Simulation summary

Q: What does rev-vdW-DF2 give for the reaction NiCp(NO)* → Ni(NO)* + (Cp)* on Al/Ni-terminated NiAl(110) (remark: this method puts whole depositions too far uphill)?
A: The reaction energy with each species adsorbed separately is 1.17 eV.

Task: estimate the optB88-vdW//r2SCAN+rVV10 result for the reaction O-H* + MoCl5 → O-MoCl4* + HCl at a full inhibitor layer of CF3COOH (bound by CF3COOH + OH* → C2O2F3* + H2O; 3.4 per nm²) on amorphous SiO2 with 4.1 OH per nm² (1.45 nm² cell) (remark: not checked against measurements; one patch of a glass that a learned potential made; the slab has a lower form).
Answer: energy of the separated products relative to the separated reactants 0.57 eV

Task: estimate the r2SCAN+rVV10//rev-vdW-DF2 result for the reaction Al(C2H5)3I* → Al(C2H5)3* + I* on Al-terminated γ-TiAl(110) (remark: this method puts whole depositions too far uphill; the slab's lower magnetic state isn't used).
Answer: reaction energy with each species adsorbed separately -0.32 eV

Task: estimate the ωB97M-V//r2SCAN+rVV10 result for the reaction [C6H5N]H* + Ru(EtCp)2 → [C6H5N]Ru(EtCp)* + EtCpH (Ru(EtCp)2 = bis(ethylcyclopentadienyl)ruthenium) at a full inhibitor layer of aniline (bound by aniline + OH* → C6H6N* + H2O; 4.5 per nm²), less one molecule per cell, on non-crystalline Al2O3 with 7.2 surface OH groups per square nanometer (surface cell area 1.11 nm²) (remark: not checked against measurements; one patch of a glass that a learned potential made; the slab has a lower form).
Answer: reaction energy to the adsorbed products, relative to the separated reactants 2.27 eV and energy of the separated products relative to the separated reactants 2.51 eV

Q: What does optB88-vdW//rev-vdW-DF2 give for the reaction Al(CH3CH(CH2)CH3)2(EtCp)* → Al(CH3CH(CH2)CH3)2* + (EtCp)* on Al/Ir-terminated IrAl(110) (remark: this method puts whole depositions too far uphill)?
A: The reaction energy with each species adsorbed separately is -0.32 eV.

Task: estimate the optB88-vdW//r2SCAN+rVV10 result for the reaction MoCl5 → MoCl4* + Cl* at a full inhibitor layer of butanal (bound by butanal → C4H7O* + ½ H2; 3.8 per nm²), less one molecule per cell, on clean ruthenium (0001) surface (surface cell area 1.57 nm²) (remark: not checked against measurements; the inhibitors move aside, over an unknown barrier).
Answer: reaction energy to the adsorbed products, relative to the separated reactants -3.67 eV

Q: What does r2SCAN+rVV10 give for the reaction N-H* + Ru(tmm)(CO)3 → N-Ru(CO)3(tmm·H)* (Ru(tmm)(CO)3 = tricarbonyl(trimethylenemethane)ruthenium) at a full inhibitor layer of benzotriazole (bound by benzotriazole + NH2* → C6H4N3* + NH3; 3.4 per nm²), less one molecule per cell, on amorphous Si3N4 surface with 4.3 NH2 nm⁻² and 4.3 NH nm⁻² (surface cell area 1.16 nm²) (remark: not checked against measurements; its edge-sharing tetrahedra may be unusually reactive; one patch of a glass that a learned potential made; the slab has a lower form)?
A: The reaction energy to the adsorbed products, relative to the separated reactants is 0.49 eV.

Q: What does r2SCAN on r2SCAN+rVV10 geometries give for the reaction Zr-O + H2O → Zr-OH + H-O of one molecule with one Zr-O bond in a-Zr2Al2O7 (breaking one 2.23 Å bond, chosen for its low saddle-point energy, between an attacked Zr with 7 O ligands and a leaving O linking 3 Zr at 87° and 146° to the bond) (remark: the same calculation in r2SCAN+rVV10 missed its lab check on reaction energies; a learned potential made the glass; other bonds change too; the search is unsure in glasses with a metal; the molecule falls apart with no barrier)?
A: The reaction energy ΔE referenced to the isolated molecule and the bare glass, negative if favorable is -0.70 eV.

Task: estimate the RPBE//rev-vdW-DF2 result for Hf(NH2)I2* → HfI2* + NH2* on Hf/N-terminated HfN(100) (remark: this method puts whole depositions too far uphill; the program warned about an electronic state).
Answer: reaction energy with each species adsorbed separately 0.61 eV

Q: What does optB88-vdW//r2SCAN+rVV10 give for the reaction [C6H6N]* + WF6 → F* + [C6H6N]WF5 at a full inhibitor layer of aniline (bound by aniline → C6H6N* + ½ H2; 4.5 per nm²) on bare TiN(100) (1.78 nm² cell) (remark: not checked against measurements; other bonds change too)?
A: The energy of the separated products relative to the separated reactants is 0.26 eV.

Task: estimate the ωB97M-V//r2SCAN+rVV10 result for the reaction O-H* + MoCl5 → O-MoCl4* + HCl on non-crystalline HfO2 with 6.7 surface OH groups per square nanometer (surface cell area 1.19 nm²) (remark: not checked against measurements; one patch of a glass that a learned potential made).
Answer: overall energy change from isolated reactants to isolated products (with annealing of the surface) -2.46 eV

Task: estimate the r2SCAN+rVV10 result for the reaction TaCl5 → TaCl4* + Cl* at a full inhibitor layer of butanethiol (bound by BuSH → C4H9S* + ½ H2; 5.9 per nm²), less one molecule per cell, on clean molybdenum (110) surface (surface cell area 1.54 nm²) (remark: not checked against measurements).
Answer: reaction energy to the adsorbed products, relative to the separated reactants -0.51 eV

Task: estimate the RPBE//rev-vdW-DF2 result for the elementary step W(CH3)Br* + * → W(CH3)* + Br* on W(110) (remark: this method puts whole depositions too far uphill).
Answer: reaction energy with each species adsorbed separately 0.16 eV

Task: estimate the optB88-vdW//rev-vdW-DF2 result for the reaction Ir(CH2CHCH2)* → Ir(CH2CHCH)* + H* on Si-terminated IrSi(011) (axes b < a < c) (remark: this method puts whole depositions too far uphill).
Answer: reaction energy with each species adsorbed separately 0.67 eV

Task: estimate the rev-vdW-DF2 result for the reaction MoCp2(NH)* → MoCp2* + NH* on Mo/N-terminated β-Mo2N(001) (remark: this method puts whole depositions too far uphill; the program warned about an electronic state).
Answer: reaction energy with each species adsorbed separately -0.44 eV

Q: What does optB88-vdW//rev-vdW-DF2 give for the reaction AlCl* → Al* + Cl* on Rh(211) (remark: this method puts whole depositions too far uphill)?
A: The reaction energy with each species adsorbed separately is -0.03 eV.

Task: estimate the r2SCAN+rVV10 result for the reaction GeCl4 → GeCl3* + Cl* (opening one of the surface's Si-Si bonds) on dimerized Si(100)-(2×1) surface saturated with one Cl atom per dimer atom (surface cell area 1.18 nm²) (remark: not checked against measurements).
Answer: reaction energy to the adsorbed products, relative to the separated reactants 1.25 eV

Task: estimate the rev-vdW-DF2//r2SCAN+rVV10 result for the reaction MoO2Cl2 → MoO2Cl* + Cl* at a full inhibitor layer of aniline (bound by aniline → aniline*; 1.8 per nm²) on clean platinum (111) surface (surface cell area 1.67 nm²) (remark: not checked against measurements).
Answer: reaction energy to the adsorbed products, relative to the separated reactants -1.51 eV

Task: estimate the r2SCAN+rVV10 result for the reaction Hf-N + H2O → Hf-OH + H-N of one molecule with one Hf-N bond in a-Hf2Si2O5N2 (averaged over 3 representative bonds) (remark: this method missed its lab check on reaction energies; a learned potential made the glass; the search is unsure in glasses with a metal; many such bonds gave no path; at some sites the attacked bond doesn't fully break).
Answer: reaction energy ΔE referenced to the isolated molecule and the bare glass, negative if favorable 0.21 eV

Task: estimate the r2SCAN+rVV10//rev-vdW-DF2 result for Ti(CH3CH(CH2)CH3)(CH3)Cl2* → Ti(CH3C(CH2)CH3)(CH3)Cl2* + H* on the Al-terminated Al3Ti(110) surface (remark: this method puts whole depositions too far uphill).
Answer: reaction energy with each species adsorbed separately 0.44 eV

Task: estimate the optB88-vdW//rev-vdW-DF2 result for scission of chemisorbed RuH2(PF3) into adsorbed RuH2 and adsorbed PF3 on CsCl-type RuSi(110) with Ru/Si termination (remark: this method puts whole depositions too far uphill).
Answer: reaction energy with each species adsorbed separately 0.18 eV

Task: estimate the RPBE//rev-vdW-DF2 result for SiH3I* → SiH2I* + H* on the Si-terminated NbSi2(10-12) surface (remark: not checked against measurements; a bond is so stretched that an adsorbate may be little more than its pieces).
Answer: reaction energy with each species adsorbed separately -1.08 eV

Q: What does rev-vdW-DF2 give for SiFI2* → SiI2* + F* on the Si-terminated Mo3Si(110) surface (remark: not checked against measurements)?
A: The reaction energy with each species adsorbed separately is 0.38 eV.

Task: estimate the r2SCAN+rVV10 result for the etch step (*Ge)2(*GeBr)GeBr → (*Ge)2GeBr2 + *Ge (Br moving from its neighbour; once the site has reacted with 1 Br2) on dimer-reconstructed clean (100) surface of germanium, p(2×2) with buckled dimers (1.28 nm² supercell) (remark: not checked against measurements; other bonds change too; the product isn't quite the equation's).
Answer: reaction energy 0.28 eV